Calculated properties

Q: What does HSE give for a vacancy of Ga in zinc-blende GaAs (F-43m) (charge -1, spin 1, about C3v symmetry, nucleus: As with 4 Ga at 2.45 to 2.47 Å, 4.12 Å from the atom with the most spin, mean of 3 alike) (remark: probably depends on the cell's size)?
A: The ⁷⁵As nuclear quadrupole coupling constant is 9.28 MHz, the quadrupole asymmetry parameter is 0.31, the atomic spin population (Voronoi partitioning) is 0.030 electrons, the spin-up minus spin-down s occupation in the atom's PAW sphere is 0.001 electrons and the p contribution to the site's PAW-sphere spin magnetisation is 0.018 electrons.